Calculated properties

| formula | space group | functional | elastic constant (C44) [GPa] | elastic constant (C55) [GPa] | elastic constant (C66) [GPa] | elastic constant (C15) [GPa] | elastic constant (C25) [GPa] | elastic constant (C35) [GPa] |
|---|---|---|---|---|---|---|---|---|
| C18H30O24Zn3 | C2, no. 5 | r²SCAN+rVV10 | 14.8 | 15.5 | 30.9 | 12.4 | 12.5 | 6.3 |